formula, space group, system, theory, result
trigonal In5BN6, P31m, -, DFT-LDA, lattice constant a 5.777 Å; lattice constant c 5.374 Å; density 7.152 g/cm³; mean distance to the nearest neighbour 1.888 Å
monoclinic ordered Ga0.5Al0.5Sb, Pm, uniaxial strain ∥ [010]: -1.6%, DFT (PBEsol), lattice constant a 7.546 Å; lattice constant b 4.286 Å; lattice constant c 10.65 Å; density 4.920 g/cm³; mean distance to the nearest neighbour 2.646 Å; shortest distance from Ga to its first shell of neighbours 2.640 Å
orthorhombic Zr2SrBaO6, Imm2, uniaxial strain ∥ [001]: +1.2%, DFT (PBE), lattice constant a 5.905 Å; lattice constant b 8.317 Å; lattice constant c 6.006 Å; density 5.668 g/cm³; mean distance to the nearest neighbour 2.221 Å; shortest distance from Ba to its first shell of neighbours 2.704 Å
AlBNP, P-6m2, -, PBE+D3(BJ), lattice constant a 3.161 Å; lattice constant c 6.477 Å; density 2.453 g/cm³; mean distance to the nearest neighbour 1.825 Å
L10 NiCu, P4/mmm, -, DFT (PBEsol), lattice constant a 2.466 Å; lattice constant c 3.551 Å; density 9.402 g/cm³; mean distance to the nearest neighbour 2.466 Å; shortest distance from Cu to its first shell of neighbours 2.466 Å; longest distance from Cu to its first shell of neighbours 2.488 Å
monoclinic PbSrRb2Br6, P2_1/c, uniaxial strain ∥ [100]: -1.2%, DFT (PBE), lattice constant a 11.49 Å; lattice constant b 8.127 Å; lattice constant c 8.505 Å; density 3.952 g/cm³; mean distance to the nearest neighbour 3.132 Å; shortest distance from Rb to its first shell of neighbours 3.464 Å
SbTaCl8, Cmmm, at 2 GPa, PBE+D3(BJ), lattice constant a 7.114 Å; lattice constant b 9.320 Å; lattice constant c 7.420 Å; density 3.958 g/cm³; mean distance to the nearest neighbour 2.381 Å; shortest distance from Ta to its first shell of neighbours 2.299 Å
RuWO5, Amm2, -, DFT (PBEsol), lattice constant a 3.733 Å; lattice constant b 3.909 Å; lattice constant c 12.29 Å; density 6.756 g/cm³; mean distance to the nearest neighbour 1.882 Å
orthorhombic CuBiSrS3, Cmcm, -, DFT (PBE), lattice constant a 4.006 Å; lattice constant b 13.07 Å; lattice constant c 10.55 Å; density 5.488 g/cm³; mean distance to the nearest neighbour 2.570 Å
tetragonal SnNbBa2O6, I4/m, -, r2SCAN meta-GGA, lattice constant a 5.926 Å; lattice constant c 8.464 Å; density 6.505 g/cm³; mean distance to the nearest neighbour 2.183 Å
orthorhombic Al2InN3, Cmc2_1, (001)-plane biaxial strain: -1%, r2SCAN meta-GGA, lattice constant a 9.662 Å; lattice constant b 5.555 Å; lattice constant c 5.229 Å; density 4.988 g/cm³; mean distance to the nearest neighbour 1.923 Å; shortest distance from N to its first shell of neighbours 1.877 Å
monoclinic AlCuAg, C2/m, (001)-plane biaxial strain: -1.5%, r2SCAN meta-GGA, lattice constant a 8.943 Å; lattice constant b 2.816 Å; lattice constant c 7.466 Å; density 7.612 g/cm³; mean distance to the nearest neighbour 2.638 Å; shortest distance from Al to its first shell of neighbours 2.600 Å